Computed values

crystal & space group & method & polycrystalline transverse sound velocity [km s⁻¹] & Debye temperature (elastic) [K] \\
\hline
MgBeSi2AsP3 & P1 & DFT-r2SCAN & 4.246 & 523.5 \\
La4 P1 S2 Se1 & I-4m2, no. 119 & SevenNet-l3i5 (machine-learned potential) & 2.405 & 267.6 \\
K6Na6BiSb3 & Cm & PET-OMat-S (machine-learned potential) & 1.715 & 170.2 \\
MgZn5GeO8 & Immm & rigid-ion Morse (force field) & 3.851 & 595.9 \\
ordered Na0.75Li0.25TiIrSn & P-43m, no. 215 & MACE-MPA-0 (machine-learned potential) & 2.259 & 295.9 \\
Ag1 Ga2 Na1 Se4 & I-4, no. 82 & SOGGA & 1.473 & 169.5 \\
Ag5 Ni3 Pt1 & Imm2, no. 44 & SevenNet-l3i5 (machine-learned potential) & 1.740 & 234.4 \\
C8 Cr2 Mo4 Ti1 W1 & Fmm2, no. 42 & MACE-MPA-0 (machine-learned potential) & 4.066 & 631.2 \\